Calculated properties

- (20-23) LaPdAs surface (P6_3/mmc): r2SCAN surface energy per unit area 1.13 J/m2
- Ta4ZnB (P4/mcc), (211) surface: r2SCAN surface energy per unit area 2.95 J/m2
- (021) δ-TaNi3 surface, non-spin-polarized: r2SCAN+rVV10 surface energy per unit area 3.03 J/m2
- SO2 (Aea2), (101) surface: r2SCAN+rVV10 surface energy per unit area 0.24 J/m2